DFT results

Within r2SCAN+rVV10, a surface Hf atom (bonded to 7 O and F; 5.5 Å below the adsorbate-free surface's top heavy atom) beside intact adsorbed AlEt3 on monoclinic HfO2 (-111) surface after fluorination (18.3 × 10¹⁴ F atoms/cm²) (coverage 0.76 per nm²) (remark: the surface is metastable, as it has a lower form; partly dissociated, with a bond stretched by over 18%; a bond of the surface opens) is found to have a shortest bond length Hf-O of 2.05 Å, a longest bond length Hf-O of 2.21 Å and a bond length Hf-F of 2.55 Å.